crystal, space group, method, V/N [Å³ per atom]
VCuI2F, P2/m, r2SCAN meta-GGA, 24.2